Calculated properties

formula	case	theory	result
gaseous Hf(NMe2)3(OSiH3)	-	PBE0-D3(BJ)	r(Hf-N) between the central atom and the ligand 2.023 Å; r(Hf-O) between the central atom and the ligand 1.967 Å; IAO partial charge of the central Hf atom 1.43 e; Bader charge of the central Hf atom 2.50 e
first transition state in the aqueous cleavage of the Hf-N bond of Hf(OH)3-NH2 (a cluster model of the oxidised surface of a nitride of Hf) by H2O2 (keeping its O-O bond)	3 further explicit waters, etchant at 1 mol/L, a path on which the metal first binds the new group; at this point: Hf-O forms	B3LYP-D4/C-PCM	Hf–N(leaving group) distance 2.392 Å; modulus of the imaginary frequency ω_i 32 cm^-1; length of the forming Hf–O bond 3.367 Å; angle between the forming bond and the leaving-group bond 86 degrees
first transition state in the aqueous cleavage of the Hf-N bond of Hf(NH2)3-NHHf(NH2)3 (a cluster model of a nitrogen-rich nitride of Hf) by F⁻	3 further explicit waters, etchant at 1 mol/L, a path on which the metal first binds the new group; at this point: Hf-F forms	B3LYP-D4/C-PCM	Hf–N(leaving group) distance 2.315 Å; modulus of the imaginary frequency ω_i 96 cm^-1; length of the forming Hf–F bond 3.023 Å; angle between the forming bond and the leaving-group bond 135 degrees
the gas-phase ligand exchange HfCl4 + Al(N(CH3)2)3 → Hf(N(CH3)2)Cl3 + Al(N(CH3)2)2Cl	-	ωB97X-D3(BJ)	distance between the newly bonded Hf and N atoms in the first product 1.98 Å; Mayer bond order (MBO) of the newly formed Hf–N bond in the first product 1.20; first product's Hirshfeld charge on hafnium 0.66 e; distance between the newly bonded Al and Cl atoms in the second product 2.10 Å; MBO of the newly formed Al–Cl bond in product 2 1.13; Hirshfeld (stockholder) charge on the second product's Al atom 0.57 e